formula & symmetry & system & functional & volume [A^3/atom] \\
\hline
Nb$_{10}$SnPb & #12 & -2.25% uniaxial deformation along [100] & BEEF-vdW & 18.8 \\